We ran DD-r²SCANH with spin-orbit coupling on LaBiOS2 (space group P21/m) and found that its minimum direct energy gap less the fundamental gap with the dielectric-dependent hybrid DD-r²SCANH is 0.00 eV.
When orthorhombic Rb2Ba(O2)2 (space group Ibam, orthorhombic) is calculated with DD-r²SCANH with spin-orbit coupling, the minimum direct energy gap less the fundamental gap with the dielectric-dependent hybrid DD-r²SCANH is 0.00 eV.
When monoclinic V2O5 (vanadium pentoxide) (space group C2/m, monoclinic) is calculated with DD-r²SCANH, the minimum direct energy gap less the fundamental gap with the dielectric-dependent hybrid DD-r²SCANH is 0.34 eV.
When trigonal K4Te2(CO3) (space group P-3m1, trigonal) is calculated with DD-r²SCANH with spin-orbit coupling, the minimum direct energy gap less the fundamental gap with the dielectric-dependent hybrid DD-r²SCANH is 0.00 eV.